According to r²SCAN, CoPd2Au (P4/mmm) has a Pd NQCC (absolute value) of 29.0 MHz and a highest NQR transition frequency for Pd of 8.70 MHz. At the r²SCAN level, NbPd2Ag (P4/mmm) shows a Pd NQCC (absolute value) of 15.3 MHz, a highest NQR transition frequency for Pd of 4.60 MHz, a silver electric field gradient (Vzz) of 0.66 ×10²¹ V/m² and an asymmetry parameter of the electric field gradient at Ag of 0.00. At the r²SCAN level, FeRhAl2 (P4/mmm) shows an Al NQCC (absolute value) of 1.24 MHz and a highest NQR transition frequency for Al of 0.342 MHz. At the r2SCAN+rVV10 level, Cs2RbBAs2 (C2/c) shows a Rb NQCC (absolute value) of 6.85 MHz, a highest NQR transition frequency for Rb of 3.65 MHz, a boron electric field gradient (Vzz) of -2.59 ×10²¹ V/m², an asymmetry parameter of the electric field gradient at B of 0.02, a B NQCC (absolute value) of 2.54 MHz and a highest NQR transition frequency for B of 1.27 MHz. According to r²SCAN, DyMoO4Cl (C2/m) has a Cl NQCC (absolute value) of 7.74 MHz and a highest NQR transition frequency for Cl of 4.00 MHz. At the r2SCAN+rVV10 level, RbNa2Tl3I6 (C2/m) shows a Na NQCC (absolute value) of 0.719 MHz and a highest NQR transition frequency for Na of 0.364 MHz. According to r²SCAN, Ba2LaAu6 (P6/mmm) has a La NQCC (absolute value) of 16.7 MHz and a highest NQR transition frequency for La of 3.58 MHz. According to r²SCAN, Nb2InC MAX phase (P6_3/mmc) has an In NQCC (absolute value) of 394 MHz, a highest NQR transition frequency for In of 65.6 MHz, a carbon electric field gradient (Vzz) of 0.11 ×10²¹ V/m² and an asymmetry parameter of the electric field gradient at C of 0.00. At the r2SCAN+rVV10 level, TlGaZrCl6 (P-31c) shows a Cl NQCC (absolute value) of 9.63 MHz and a highest NQR transition frequency for Cl of 5.49 MHz. According to r²SCAN, Ca2Rh5AlB2 (P4/mbm) has an Al NQCC (absolute value) of 4.75 MHz, a highest NQR transition frequency for Al of 1.43 MHz, a boron electric field gradient (Vzz) of -0.19 ×10²¹ V/m², an asymmetry parameter of the electric field gradient at B of 0.69, a B NQCC (absolute value) of 0.184 MHz and a highest NQR transition frequency for B of 0.099 MHz. According to r²SCAN, SrLaSn2 (P4/mmm) has a La NQCC (absolute value) of 27.7 MHz, a highest NQR transition frequency for La of 5.93 MHz, a tin electric field gradient (Vzz) of -23.1 ×10²¹ V/m² and an asymmetry parameter of the electric field gradient at Sn of 0.00. At the r2SCAN+U level, Sr2La2MgMnO8 (C2/m) shows a Mn NQCC (absolute value) of 37.0 MHz and a highest NQR transition frequency for Mn of 10.4 MHz.